We ran ωB97X-D3(BJ) on the protonolysis channel of the gas-phase TiF4 + CH3C(O)OH reaction leading to Ti(CH3C(O)O)F3 + HF and found that its Ti-O distance (new bond in the first product) is 1.99 Å, its Ti-O Mayer bond order (new bond in the first product) is 1.14, its Hirshfeld charge on the Ti in the first product is 0.74 e, its H-F distance (new bond in the second product) is 0.93 Å and its H-F Mayer bond order (new bond in the second product) is 0.97. When the first transition state in the aqueous cleavage of the Ti-O bond of Ti(OSiH3)2(OH)-OSiH3 (a cluster model of a silicate of Ti) by HF with H3O⁺ (3 further explicit waters, etchant at 1 mol/L, its parts already together, a path on which the metal first binds the new group; at this point: Ti-F forms and H transfer) is calculated with B3LYP-D4/C-PCM, the Ti-O distance (bond to the leaving group) is 1.818 Å, the magnitude of the imaginary frequency is 183 cm-1, the Ti-F distance (forming bond) is 2.519 Å and the angle between the forming bond and the bond to the leaving group is 78 degrees. When the first intermediate in Ti–O bond rupture by aqueous HF2⁻ attack on a Ti(OH)F2–OTi(OH)3 cluster representing TiO2 (3 further explicit waters, etchant at 1 mol/L, a path on which the metal first binds the new group; at this point: with the bond whole and a new group other than water on the metal) is calculated with B3LYP-D4/C-PCM, the Ti-O distance (bond to the leaving group) is 1.723 Å. When the intermediate for Ti-O bond breaking in aqueous HCl etching of TiO2 (cluster model Ti(OH)2F-OTi(OH)3) (3 further explicit waters, etchant at 1 mol/L, its parts already together, a path on which the metal first binds the new group; at this point: with the bond whole and a new group other than water on the metal) is calculated with B3LYP-D4/C-PCM, the Ti-O distance (bond to the leaving group) is 2.020 Å, the Ti-Cl distance (new bond) is 2.394 Å and the angle between the new bond and the bond to the leaving group is 157 degrees.